## Al₂MoO₆ (space group P4₂/mnm), vanadium-on-Mo substitution, substituted fraction x = 1/4
r2SCAN results
lattice constant a: 4.469 Å
lattice constant c: 8.547 Å
mean distance from the doped site to its 6 nearest neighbours: 1.881 Å
change in volume per atom: -1.046 %

## ilmenite-type LiNbO₃ (space group R-3), Co-on-Li substitution, doped with 25% cobalt
r2SCAN results
lattice constant a: 5.215 Å
lattice constant c: 14.06 Å
mean distance from the doped site to its 6 nearest neighbours: 2.145 Å
change in volume per atom: -0.843 %

## Mg₄Rh₂Ag₃ (space group P-3m1)
r2SCAN results
lattice constant a: 4.455 Å
lattice constant c: 8.502 Å
density: 7.120 g/cm³
mean distance to the nearest neighbour: 2.731 Å
shortest distance between two atoms: 2.718 Å

## BeCd₄S₅ (space group I-4), P-on-S substitution (next to 4 Cd), substituted fraction x = 1/15
r2SCAN results
lattice constant a: 8.936 Å
lattice constant c: 5.699 Å
mean distance from the doped site to its 4 nearest neighbours: 2.504 Å
change in volume per atom: 0.222 %

## InGa₃AlP₅ (space group P1)
r2SCAN results
lattice constant a: 3.917 Å
lattice constant b: 5.552 Å
lattice constant c: 10.38 Å

## BaPdGa₆ (space group P4/mmm)
r2SCAN results
lattice constant a: 4.471 Å
lattice constant c: 8.080 Å

## ScPbIO₆ (space group P312)
r2SCAN results
lattice constant a: 5.379 Å
lattice constant c: 5.267 Å

## InZnBr₃ (space group P1)
PBEsol results
lattice constant a: 6.479 Å
lattice constant b: 6.597 Å
lattice constant c: 8.328 Å